First-principles data

HSE06 predicts that interstitial Cu at the Σ13 (510)[001] symmetric tilt grain boundary in diamond-cubic Si (charge 0, one solute atom per 1.51 nm²) (remark: not checked against measurements) has a segregation energy at the most stable site, relative to an interstitial site in bulk Si (negative = favorable segregation) of -0.46 eV.

LAK on r²SCAN geometries predicts that an O atom (bonded to 2 In, 1 Ga and 1 Zn; 3.18 Å from the defect) at an O vacancy (charge 0; the missing O was bonded to 1 Ga and 3 Zn; nearest metals Zn at 1.5 Å, Ga at 1.6 Å, Zn at 2.2 Å, Zn at 2.6 Å and Zn at 2.8 Å) in non-crystalline In–Ga–Zn oxide with [In]:[Ga]:[Zn] = 1:1:4 (remark: such values missed their lab check; a learned potential made the glass; includes a lasting rearrangement of the glass) has a C_Q(¹⁷O) of -1.50 MHz.